DFT results

ordered CaTe0.75S0.25 in No. 123 / r2SCAN+rVV10 / volume 29.8 Å³ per atom
kesterite Ag2GeS4Zn in No. 82 / r²SCAN / volume 21.5 Å³ per atom
BaSr3Ti4O12 in I4mm / HSE / volume 12.1 Å³ per atom
Mg6FeO8 in Fm-3m / r2SCAN+U / volume 9.7 Å³ per atom